Calculated properties

glassy Te44S32Ge24 by r2SCAN with HSE06's shift (remark: a learned potential made the glass) => n (λ = 1550 nm) 3.121
glassy S50Te35Ge15 by r2SCAN with HSE06's shift (remark: a learned potential made the glass) => n (λ = 1550 nm) 3.147